a-InGaZnO4 (low density, 5.24 g/cc), O atom (bonded to 2 In, 1 Ga and 1 Zn at 1.87 to 2.36 Å), pristine structure from quench run 4 / HSE06 on r2SCAN geometries (remark: such values missed their lab check; a learned potential made the glass) / ¹⁷O NMR quadrupolar coupling parameter C_Q 3.03 MHz
Hf0.5Zr0.5O2 (polar orthorhombic Pca2₁) doped with Yb on 6.25% of the cation sublattice and charge-balanced by vacancies on 1.56% of O sites, stress-free, Hf15Zr15Yb2O63 SQS supercell, one configuration / r2SCAN+rVV10 / effective CN of O 3.4 / average length of bonds to O 2.139 Å
ordered Hf0.5Zr0.5O2 (space group Pc, No. 7), platinum on the hafnium site (Pt_Hf), net magnetization 1 μB (q = +1), 0 μB (q = 0) / DD-r2SCAN (remark: such values missed their lab check) / relaxation energy in charge state +1, from the equilibrium geometry of charge state 0 0.99 eV / Huang-Rhys parameter for charge state +1, from the relaxed geometry of charge state 0 27 / 1D effective phonon energy ħΩ, charge +1, +1/0 CCD 29 meV / relaxation energy in charge state 0, from the equilibrium geometry of charge state +1 1.07 eV / Huang-Rhys parameter for charge state 0, from the relaxed geometry of charge state +1 28 / 1D effective phonon energy ħΩ, charge 0, +1/0 CCD 32 meV
NH2/NH-terminated amorphous Si3N4 (4.3 NH2/nm², 4.3 NH/nm²), reaction Mo(CO)6 → MoC6O6(NH2)* (in which the surface's Si-N bond parts, with what it took from the surface in brackets), in-plane cell area 1.16 nm², pressure of the gas 10 Pa / transition-state theory on rev-vdW-DF2//r2SCAN+rVV10 (remark: this method missed its lab check on sticking probabilities; its edge-sharing tetrahedra may be unusually reactive; one patch of a glass that a learned potential made; the product can fall back, so it assumes a further step that takes 1 s; the slab has a lower form; with estimated vibrations) / log10 of net reaction events per site per second at 150 °C, disregarding competing reactions -13.5 / log10 of net reaction events per site per second at 250 °C, disregarding competing reactions -11.0 / log10 of net reaction events per site per second at 350 °C, disregarding competing reactions -10.0 / log10 of net reaction events per site per second at 450 °C, disregarding competing reactions -10.3
anatase TiO2 with 4 Mg for Ti and 8 Ta for Ti in 12 formula units, lowest arrangement found, stress-free, space group P-1, the ideal anatase cell's axes a ≤ b / PBEsol on r2SCAN+rVV10 geometries (remark: not checked against measurements) / site-averaged aa component of the Ta Born effective charge tensor 6.26 e / mean Ta BEC along b 6.88 e / average Born effective charge of Ta along the c axis 5.65 e / site-averaged aa component of the Mg Born effective charge tensor 2.46 e / mean Mg BEC along b 2.15 e / average Born effective charge of Mg along the c axis 2.43 e
bond-breaking step that turns adsorbed AlCl2I into adsorbed AlCl2 plus iodine adatom on Al/Ir-terminated IrAl(110) / r2SCAN+rVV10//rev-vdW-DF2 (remark: the same calculation in rev-vdW-DF2 missed its lab check; the top lies below the separated reactants or products) / activation energy from the adsorbed reactant -0.01 eV / TS energy vs. gas-phase reactant -3.04 eV
SiO2 on the polar faces of 4H-SiC, Si atom (bonded to 4 O at 1.58 to 1.89 Å; 3.2 Å from the defect's centre; 2.3 Å into the amorphous SiO2 from the interface at the C face (000-1) of 4H-SiC) at an O vacancy (charge +2; 3.8 Å into the amorphous SiO2 from the interface at the C face (000-1) of 4H-SiC) in a stack / PBEsol ΔSCF on HSE06 geometries (remark: atoms' shifts narrowly missed their lab check; one small model of the interface; atoms move off their sites; a final state kept from drawing electrons into an empty level; the frozen core made Si's shifts 12% too large in test molecules; includes this model's interface dipole) / Si 2p CLS vs. the mean BE inside defect-free 4H-SiC 3.91 eV / Si 2p binding energy shift due to initial-state effects, relative to the line averaged over the 4H-SiC interior before the defect is introduced 2.87 eV / screening term in ΔE_B(Si 2p), with the mean line inside the defect-free 4H-SiC taken as zero 1.04 eV
O-site F in amorphous In-Ga mixed oxide ([In]:[Ga] = 3:1), fourfold O site in the pristine host, with Ga at 1.91 Å and In at 2.20, 2.21 and 2.33 Å / HSE06 (remark: a learned potential made the glass; not checked against measurements; one site in one model) / reaction energy for filling the oxygen vacancy with ½F2 (charge state 0 → +1, Fermi level at the CBM, negative if favorable) -4.73 eV / reaction energy for filling the oxygen vacancy with ½F2 (charge state +2 → +1, Fermi level at the CBM, negative if favorable) -3.77 eV
bare (0001)-oriented ruthenium surface, C atom (in C2H6Si; bonded to 3 H and Si, and to Ru of the surface) of the adsorbed product of the step SiMe3* → SiMe2* + Me* (earlier: SiMe3(NMe2) dissociates at its bond to NMe2), coverage = 0.99/nm2 / RPBE ΔSCF on r2SCAN+rVV10 geometries (remark: not checked against measurements; the product may have lower forms) / C 1s binding energy plus the adsorbate-free surface's work function, minus the 1s binding energy of C bonded to 3 H and one Si in gas-phase Me3SiNMe2 -1.12 eV
freestanding HfO2 membrane with (-111) faces and 6 cation layers, derived from the monoclinic P21/c polymorph, bare, doped with 1 Ta for Hf and 1 N for O per 44 Å² cell, dopants in the second cation layer / r2SCAN+rVV10 (remark: this method missed its lab check) / segregation energy from the film's middle (negative if favorable) -0.215 eV per Ta
amorphous MoO3 with 4.1 OH per nm² (a model of molybdenum's native oxide), ethanol adsorbed, 1.46 nm² cell / ωB97M-V//r2SCAN+rVV10 (remark: not checked against measurements; one patch of a glass that a learned potential made) / adsorption energy for molecular (undissociated) adsorption, negative if favorable -1.02 eV
AlN in the flat-layer P6_3/mmc-type hexagonal structure (planarity imposed), with Zn on 8.33% and Si on 8.33% of cation sites, wz (0001) in-plane lattice, ε_∥ = -3%, 1 SQS, Al40Zn4Si4N48 / LDA (remark: not checked against measurements) / total energy relative to the wurtzite-structure film 672.0 meV per formula unit